Simulation summary

compound  functional  luminescence energy [eV]  radiative electron capture coefficient [10⁻¹³ cm³/s]
Hg in Al10Ga23In3N36  VASP (HSE06 on PBE+U geometries)  2.14  0.297